When Au1 In1 Pd1 Zr1 (F-43m) is calculated with r2SCAN-L, the density of states within about 0.2 eV of the Fermi level is 0.449 states/eV per atom and the mean Fermi velocity is 5.721 10⁵ m/s.
We ran SCAN on PbS2 (Fm-3m) and found that its density of states within about 0.2 eV of the Fermi level is 1.517 states/eV per atom and its mean Fermi velocity is 3.135 10⁵ m/s.